Computed values

At the r2SCAN meta-GGA level, half-Heusler TiNiPb (space group F-43m) shows a bulk modulus of 125 GPa. At the HSEsol level, magnesium indium telluride (MgIn2Te4) (space group I-4) shows a computed least direct gap of 2.02 eV, a density of 5.25 g/cm³ and an energy above competing phases of -13 meV/atom. Experimentally, MgIn2Te4 (β-Cu2HgI4 type, I-42m) has a density of 5.39 g/cm³.